Calculated properties

N dangling bond (backed by two Si) near the interface of Si$_{3}$N$_{4}$ on the polar faces of Al$_{0.25}$Ga$_{0.75}$N, 2.4 Å into the amorphous Si3N4 from interface 2, the N face, (000-1), of Al0.25Ga0.75N against Si3N4, total charge 0, reaction: N• + H2 → N-H + H by RPBE (remark: one path at one site in one model; an end point may not be fully relaxed; the end differs between HSE06 and r2SCAN; not checked against measurements) → FS energy referenced to the separated reactants, neutral dangling bond and gas-phase H$_{2}$ 0.90 eV
Ge dangling-bond center with three Ge-O back bonds near the interface of nitrided GeO$_{2}$ on (001)-oriented Ge, 5.1 Å into the amorphous GeO2 from interface 1, total charge 0, reaction: Ge• + H2 → Ge-H + H by HISS (remark: one path at one site in one model; the end was held apart, and is no minimum; not checked against measurements) → FS energy referenced to the separated reactants, neutral dangling bond and gas-phase H$_{2}$ 0.91 eV
near-interface Si dangling bond with three C back-bonds at nitrided SiO$_{2}$ on polar-face 4H-SiC, 0.7 Å into the 4H-SiC from interface 1, the Si face, (0001), of 4H-SiC against nitrided SiO2, total charge 0, reaction: Si• + H2 → Si-H + H by HISS (remark: one path at one site in one model; the end is hardly a minimum; the same calculation in HSE06 missed its lab check) → FS energy referenced to the separated reactants, neutral dangling bond and gas-phase H$_{2}$ 0.75 eV
an N dangling bond (backed by three Ga) near the interface of Si3N4 on GaN(1-100), 1.0 Å into the GaN from interface 2, total charge 0, reaction: N• + H2 → N-H + H by RPBE (remark: one path at one site in one model; not checked against measurements) → FS energy referenced to the separated reactants, neutral dangling bond and gas-phase H$_{2}$ 0.54 eV, reaction energy at infinite separation of reactants and products 0.26 eV
SiO$_{2}$/Si(001) interface, Si dangling bond (backed by three Si, a model of the Pb1 centre) near the interface, 0.6 Å into the Si from interface 2, total charge 0, reaction: Si• + H2 → Si-H + H by HISS (remark: one path at one site in one model; the products have a lower arrangement; the same calculation in HSE06 missed its lab check) → FS energy referenced to the separated reactants, neutral dangling bond and gas-phase H$_{2}$ 1.07 eV